formula & space group & case & theory & remark & result \\
\hline
FeGaTeO6 & P-31c & - & hybrid DFT (HSE06) & - & average volume per atom 10.5 Å³/atom \\
natisite-type Li2TiSiO5 (001) surface & - & - & DFT (r2SCAN) & - & VBM depth below vacuum 5.48 eV \\
rhombohedral In6MoO12 & R-3 & Cu at an interstitial site & the study of a defect (r2SCAN, against HSE06's band edges, with one trapped carrier's self-interaction removed) & - & defect formation energy E_f (E_F at midgap, most favorable chemical potentials) 0.46 eV; ΔE_f of the interstitial (E_F at mid-gap, μ of the pure element) 0.46 eV \\
rhombohedral Sc16Ge15O50(CO6) & R-3m & - & hybrid DFT (HSE06) & - & computed VBM–CBM gap 4.96 eV \\
lead-tin yellow type I (Pb2SnO4) & P4_2/mbc & - & DFT (r2SCAN) & - & enthalpy of formation -1.53 eV per atom \\
monoclinic Al2Te4O11 & P2_1/c & - & hybrid DFT (HSE06) & - & computed direct band gap 4.07 eV \\
tetragonal Zr2NbSi2 (211) surface & P4/mbm & - & BEEF-vdW, on RPBE's structures & - & ΔE_ads of H* (DFT, BEEF-vdW) -1.19 eV \\
tetragonal Ti2Si & I4/mcm & copper dissolved at low concentration & DFT (r2SCAN) & - & Cu solution energy E_sol 0.14 eV; Cu solution enthalpy at saturation 0.49 eV; Cu impurity relaxation volume Ω_rel 0.5 Å³; ΔH_sol(saturation) − ΔH_sol(elemental reference) 0.35 eV \\
tetragonal ScPtCu2 (100) surface & P4/mmm & - & DFT (r2SCAN) & perhaps lowered by a distortion & surface energy γ 1.35 J/m² \\
cubic Pb16Ti15WO48 & Fm-3m & - & r2SCANh & - & net magnetization 0.00 Bohr magnetons per atom \\
InGeTe & R-3m & - & rev-vdW-DF2 & - & net magnetization 0.00 Bohr magnetons per atom \\
orthorhombic Au2SnO3 & P2_12_12_1 & - & DFT (r2SCAN) & - & energy separation to the next conduction band at the CBM 0.00 eV; smallest energy separation to the next band among states near the valence band maximum 0.00 eV; m_h* along the lightest direction 0.52 mₑ; m_h* along the heaviest direction 1.62 mₑ; magnitude of the exchange splitting of the valence band edge 0.00 eV; splitting between the top two valence bands at the VBM 0.13 eV \\